cadmium indium antimonide Cd6InSb (space group #139), on the lattice of Au6InSb; OFR2 (remark: doubtful); density of states within about 0.2 eV of the Fermi level: 0.401 states/eV per atom